Formula, Symmetry, System, Functional, Remark, Result
vacant Si site near the boundary between Si2N2O and a Si(001) substrate, -, "depth 2.3 Å in Si (interface 1), site coordinated by 4 Si", HSE06, one site in one model; a nearby site is lower; a lower state of another sort isn't counted; includes a wider rearrangement of the stack; this method missed its lab check; includes rebonding, vertical trap level ET − EV(Si) for charge +1 → 0 1.03 eV; Franck-Condon relaxation energy in charge state 0 after the vertical transition from +1 0.39 eV; vertical trap level ET − EV(Si) for charge 0 → +1 0.16 eV; Franck-Condon relaxation energy in charge state +1 after the vertical transition from 0 0.48 eV; configuration-coordinate difference ΔQ between the +1 and 0 charge states 10.1 amu^½ Å
amorphous HfO2 film with Ti3AlC(001) top and bottom electrodes, -, added Al atom (bonded to 4 O at 1.74 to 1.81 Å; 2.9 Å into the amorphous HfO2 from the electrode's outer plane) at Al on Hf's site (2.9 Å into the amorphous HfO2 from the electrode's outer plane) in a stack, r2SCAN ΔSCF, atoms' shifts narrowly missed their lab check; one small model of the interface; includes a wider rearrangement of the stack; the stack's own moments are left out, "Al 2p BE (vs. EF, calibrated to one measured line) 75.62 eV"
V_O–NH complex near the m-HfO2(001)/a-SiO2 interface, -, "0.7 Å from interface 1, on the monoclinic HfO2 side", HSE06, one site in one model; the passivant doesn't stay bonded at the defect; includes a wider rearrangement of the stack; this method missed its lab check, "E(+6/+5) − Ev, m-HfO2 0.15 eV"
aqueous equilibrium [Ni(C2H3O2)2(H2O)3] + C2H3O2⁻ ⇌ [Ni(C2H3O2)3(H2O)3]⁻, -, "ligand, in any protonation state: acetate", ωB97M-V/SMD//B3LYP-D4 with 12 explicit outer waters, this method missed its lab check; the method's mean absolute error on like measurements is 2.5 log units, log K for binding at 25 °C 2.4; ΔG° of reaction at 25 °C -13.9 kJ/mol
amorphous In-Ga-Zn oxide (In:Ga:Zn = 1:3:2), -, "Zn atom (bonded to 4 O; 3.84 Å from the defect) at interstitial H (charge +1; as a hydroxyl; nearest metals Ga at 2.4 Å, Zn at 2.6 Å, In at 3.0 Å, Ga at 3.1 Å and Zn at 3.3 Å)", r²SCAN, "not checked against measurements; a learned potential made the glass; without the cell's charged background, about 0.2 eV higher per unit of positive charge; with the core hole its sign may differ", initial-state Zn 1s core-level shift (CLS) from the mean Zn binding energy in the defect-free film -0.30 eV; initial-state chemical shift of the Zn 1s XPS binding energy from the same atom's defect-free value 0.03 eV
Zn7MgSe8, No. 216, "substitutional W impurity at the Zn site, chemically ordered alloy, 4b site, 4 Se neighbors, mean bond length 2.47 Å", DD-RSH-CAM, -, upper limit of the stable charge-state range 2 e; minimum stable charge q_min -1 e
"initially bare rutile GeO2(110), after replacing 1.9 O per nm² by S", -, in-plane supercell area: 1.07 nm2, r2SCAN+rVV10, from a provisional projection; sensitive to the slab's thickness, "average ICOHP of the S-Ge bonds for added S coordinated to 2 Ge -6.43 eV; ICOBI bond index of the S–Ge bonds, averaged over added S with Ge coordination number 2 0.85"
β-PbF2(111), -, "reaction Pb(C2H5)* + F* → Pb vacancy + PbF(C2H5)(g) at a top Pb atom (originally bonded to 7 F), 1.35 nm² cell", rev-vdW-DF2//r2SCAN+rVV10, not checked against measurements; may include a rearrangement of the surface; the vacancy's form may be peculiar to r2SCAN+rVV10, etch product desorption energy 1.86 eV
Si dangling bond with three Si back-bonds in the near-interface region of Si(001) covered by HfO2, -, "0.6 Å into the Si from interface 1, the upper (001) face of Si against HfO2, total charge 0, reaction: Si-H + NH3 → Si-NH2 + H2", r2SCAN+rVV10, one path at one site in one model; the bonds that change differ from those named; not checked against measurements, energy barrier from the initial state to the transition state 0.34 eV; activation energy of the reverse reaction 0.52 eV; reaction energy -0.18 eV
H loss from adsorbed HCOOH to give COOH* and H* on Rh(111) after preadsorption of 1.3 C5H5 per nm², -, periodic surface cell of 1.57 square nanometres, rev-vdW-DF2, this method missed its lab check on clean surfaces' barriers; the clean surface's cell may differ in width; the clean surface's value is doubtful, "transition-state energy relative to that on the clean surface, both referenced to the gas phase -0.08 eV"
"isolated Cu_ad on Pt(111) (biaxial tension, ε = 1.5%)", -, -, PBEsol, the same calculation in r2SCAN+rVV10 missed its lab check on metal adatoms, adatom binding energy relative to the free atom (negative = bound) -3.674 eV
"ordinary-density a-SiO2 from a bond-switching model, with one extra Co atom", -, "for q = +1, averaged over cells with only the lowest-energy site of each counted", r²SCAN, the glass is a bond-switching model, Bader partial charge of cobalt 0.82 e; total spin magnetic moment 2 μ_B
surface-hydroxylated m-HfO2(001) (7.6 OH_br/nm²), -, "surface Hf atom (bonded to 6 O, and to O of the adsorbate; 1.1 Å below the adsorbate-free surface's top heavy atom) beside intact adsorbed MeOH, at a coverage of 0.95/nm²", r2SCAN ΔSCF on r2SCAN+rVV10 geometries, "its lab check passed, but had no case like this; its calibration, in a metal, may not carry over; less sure for a transition metal in a compound", "Hf 4f7/2 binding energy (referenced to the vacuum level of the adsorbate-free surface, calibrated to one measured line) 21.45 eV"
a-In-Zn-O (cation ratio In:Zn = 5:1), -, "O atom (bonded to 2 In and 2 Zn; 3.92 Å from the defect) at an O vacancy (charge +2; the missing O was bonded to 4 In; nearest metals In at 1.8 Å, In at 2.4 Å, In at 2.9 Å, In at 3.0 Å and Zn at 3.2 Å)", HSE06 on r2SCAN geometries, such values missed their lab check; a learned potential made the glass, C_Q(¹⁷O) 2.83 MHz
C-type yttrium sesquioxide, -, "defect pair of a substitutional Zr impurity at the Y site and a substitutional Ca impurity at the Y site, charge -1, spin 1/2, on the Y site with 6 O at a mean 2.28 Å and the Y site with 6 O at a mean 2.28 Å, about C1 symmetry, nucleus: O with 1 Zr at 2.17 Å, 2 Y at 2.26 to 2.35 Å and 1 Ca at 2.44 Å, 2.17 Å from the atom with the most spin", r2SCAN on HSE06 geometries, in a test radical the isotropic part was over 25% off the all-electron value, Fermi contact hyperfine coupling a_iso of ¹⁷O -15.5 MHz; anisotropic part b of the ¹⁷O hyperfine interaction (A∥ = a_iso + 2b) -1.92 MHz
one V atom on a free-standing 1H-MoTe2 sheet with an O impurity on one Te site of the upper surface, -, -, rev-vdW-DF2 on r2SCAN+rVV10 geometries, "not checked against measurements; a trap on the path costs more to leave; from below, a trap on the path costs more to leave", "through-sheet diffusion barrier from above, starting at the landing site 1.25 eV; ΔE‡ for upward passage through the sheet, relative to the landing site on the lower face 0.57 eV"